cubic Si₅C₃ (space group P4̄3m, cubic), +1.5% biaxial strain in the (001) plane / PET-OMat-S (machine-learned potential) / energy relative to the unstrained cell: 5.540 meV/atom / mean in-plane stress, positive in tension: 4.528 GPa
colquiriite-type LiCaCrF₆ / PBE+U / largest spin moment on one atom: 2.892 μB